Q: What does PBEsol + dilute-defect thermodynamics give for CuAl (C2/m) (Cu-rich by 0.2 at.%, β = 125°) (remark: the same calculation in r2SCAN missed its lab check on diffusion in compounds)?
A: The effective Arrhenius activation energy at 300 °C for vacancy-mechanism diffusion along [010] via V_Al, vacancy formation included is 1.51 eV, the effective Arrhenius activation energy at 300 °C for vacancy-mechanism diffusion along [010] via V_Cu, vacancy formation included is 1.92 eV, the Q_eff for Al interstitial-mediated diffusion, ∥ b, 300 °C (E_f + Em) is 2.00 eV and the Q_eff for Cu interstitial-mediated diffusion, ∥ b, 300 °C (E_f + Em) is 1.68 eV.

Q: What does r²SCAN + dilute-defect thermodynamics give for AuAl (P2₁/m) (Al-rich by 0.2 at.%, β = 92°) (remark: this method missed its lab check on diffusion in compounds)?
A: The effective activation energy at 300 °C of diffusion by the Al vacancy, formation plus migration (across (001)) is 2.11 eV and the effective activation energy at 300 °C of diffusion by the Au interstitial, formation plus migration (across (001)) is 3.31 eV.

Task: estimate the PBEsol + dilute-defect thermodynamics result for Al₄Ca (I4/mmm) (Ca excess of 0.2 at.%) (remark: the same calculation in r2SCAN missed its lab check on diffusion in compounds).
Answer: effective activation energy of Al vacancy diffusion along the c axis at 300 °C (formation + migration) 0.29 eV, Q_eff ∥ c (300 °C, Ca antisite-vacancy pair, formation + migration) 2.22 eV and c-axis effective activation energy for diffusion mediated by Al interstitials at 300 °C, E_f + Em 2.63 eV

Q: What does r²SCAN + dilute-defect thermodynamics give for Cu₃Al (Pmmn) (Al-rich by 0.2 at.%, lattice parameter a smaller than b) (remark: this method missed its lab check on diffusion in compounds)?
A: The effective activation energy of Al vacancy diffusion along the c axis at 300 °C (formation + migration) is 6.02 eV, the effective activation energy of Cu vacancy diffusion along the c axis at 300 °C (formation + migration) is 1.86 eV and the c-axis effective activation energy for diffusion mediated by Cu interstitials at 300 °C, E_f + Em is 3.52 eV.

Q: What does r²SCAN + dilute-defect thermodynamics give for PtAl₂ (platinum dialuminide) (Fm-3m) (Pt excess of 0.2 at.%) (remark: this method missed its lab check on diffusion in compounds)?
A: The effective activation energy for Al vacancy-mediated diffusion at 300 °C (formation + migration) is 2.86 eV, the effective diffusion activation energy at 300 °C, divacancy mechanism, including formation and migration terms is 4.96 eV, the total effective activation energy Q for diffusion by Al_i at 300 °C, sum of interstitial formation and migration terms is 2.17 eV and the total effective activation energy Q for diffusion by Pt_i at 300 °C, sum of interstitial formation and migration terms is 2.58 eV.

Task: estimate the r²SCAN + dilute-defect thermodynamics result for Al₃Y (P6₃/mmc) (Al excess of 0.2 at.%) (remark: this method missed its lab check on diffusion in compounds).
Answer: in-plane (⟂ c) effective diffusion activation energy at 300 °C, Al vacancy mechanism, including formation and migration terms 4.14 eV, effective activation energy for diffusion in the basal plane via the Al antisite-vacancy pair at 300 °C (formation + migration) 3.67 eV, effective activation energy for diffusion in the basal plane via the Y antisite-vacancy pair at 300 °C (formation + migration) 8.22 eV and effective activation energy of diffusion perpendicular to the c axis at 300 °C, Al interstitial mechanism, formation and migration included 3.07 eV

Task: estimate the PBEsol + dilute-defect thermodynamics result for Al₅Mo (R-3c) (Al excess of 0.2 at.%) (remark: the same calculation in r2SCAN missed its lab check on diffusion in compounds).
Answer: effective activation energy of Al vacancy diffusion along the c axis at 300 °C (formation + migration) 1.69 eV, Q_eff ∥ c (300 °C, Al antisite-vacancy pair, formation + migration) 4.64 eV and Q_eff ∥ c (300 °C, Mo antisite-vacancy pair, formation + migration) 6.28 eV

Q: What does PBEsol + dilute-defect thermodynamics give for Al₈Mo₃ (C2/m) (Al-rich by 0.2 at.%, β = 101°) (remark: the same calculation in r2SCAN missed its lab check on diffusion in compounds)?
A: The Ea^eff (V_Al, a axis, 300 °C), formation + migration is 3.64 eV and the effective activation energy for Al interstitial-mediated diffusion along the a axis at 300 °C (formation + migration) is 4.57 eV.